Computed values

crystal	case	method	remark	result
amorphous SiO2 with 4.1 OH per nm²	tricarbonyl(trimethylenemethane)ruthenium adsorbed on a full inhibitor layer of trimethoxy(phenyl)silane (bound by SiPh(OMe)3 + H* → SiC8H11O2* + CH4O; 2.1 per nm²), less one molecule per cell,, 1.45 nm² cell, gas at 10 Pa	transition-state theory on rev-vdW-DF2//r2SCAN+rVV10	not checked against measurements; one patch of a glass that a learned potential made; the reference layer relaxed to a lower form; the slab has a lower form; with estimated vibrations	log10 of the fractional coverage of physisorbed or chemisorbed intact molecules in equilibrium with the gas at 250 °C, not counting reactions -7.9
a-Si₃N₄ surface bearing 4.3 NH₂ groups and 4.3 NH groups per nm²	tricarbonyl(cycloheptatriene)molybdenum adsorbed on a full inhibitor layer of acetic acid (bound by AcOH + NH2* → C2H3O2* + NH3; 4.3 per nm²), less one molecule per cell,, 1.16 nm² cell, gas at 10 Pa	transition-state theory on HSE06-D3(BJ)//r2SCAN+rVV10	not checked against measurements; one patch of a glass that a learned potential made; the slab has a lower form; with estimated vibrations	log10 of the fractional coverage of physisorbed or chemisorbed intact molecules in equilibrium with the gas at 250 °C, not counting reactions -6.3
amorphous Al2O3 with 7.2 OH per nm²	MoO2Cl2 adsorbed on a full inhibitor layer of iodoethane (bound by EtI + H* → C2H5* + HI; 4.5 per nm²), 1.11 nm² cell, gas at 10 Pa	transition-state theory on r2SCAN+rVV10	not checked against measurements; one patch of a glass that a learned potential made; the slab has a lower form; with estimated vibrations	log10 of the fractional coverage of physisorbed or chemisorbed intact molecules in equilibrium with the gas at 400 °C, not counting reactions -6.5
bare W(110)	MoO2Cl2 adsorbed on a full inhibitor layer of dichlorodimethylsilane (bound by SiMe2Cl2 → SiC2H6* + 2 Cl*; 2.0 per nm²), less one molecule per cell,, 1.48 nm² cell, gas at 10 Pa	transition-state theory on r2SCAN+rVV10	not checked against measurements; with estimated vibrations	log10 of the fractional coverage of physisorbed or chemisorbed intact molecules in equilibrium with the gas at 400 °C, not counting reactions 0.0
bare Ru(0001)	(diisopropylamino)silane adsorbed, 1.01 nm² cell, gas at 10 Pa	transition-state theory on optB88-vdW//r2SCAN+rVV10	not checked against measurements; a lower, reacted state exists	log10 of the fractional coverage of physisorbed or chemisorbed intact molecules in equilibrium with the gas at 250 °C, not counting reactions -4.7